Computed values

B2GP-PLYP-D3(BJ)//ωB97X-D3(BJ) run on the gas-phase dissociative electron attachment e⁻ + ZrCl3(NEt2) → ZrCl2(NEt2) + Cl⁻ (remark: not checked against measurements) finished: 0 K thermochemical threshold energy = 1.59 eV
r2SCAN on r2SCAN+rVV10 geometries run on Cl–Si(100)(2×1) with one Si–Cl bond per dimer atom, reacted CF3COOH (inserted into a surface Si-Si bond), coverage 0.85 per nm² (remark: other products may be lower) finished: E_vac(with adsorbate) − E_vac(without adsorbate) = -0.10 eV
PBE0-D3(BJ)//ωB97X-D3(BJ) run on ionizing collision of an electron with a free InHBr molecule producing InH + Br⁺ + 2e (remark: not checked against measurements) finished: 0 K thermochemical threshold energy = 14.06 eV
DFT-r2SCAN run on N_O in amorphous In-Ga oxide (In:Ga = 1:1), at an O site originally bonded to Ga at 1.83 Å, In at 2.09 Å, In at 2.10 Å (remark: a learned potential made the glass; not checked against measurements, and a related check on crystals missed; one site in one model; includes a lasting rearrangement of the glass) finished: transition level ε(+/-) measured from the VBM = 0.54 eV